Computed values

Ir₇NiSnGe₃ (Cm) was studied in HSEsol, where its theoretical energy band gap equals 0.00 eV.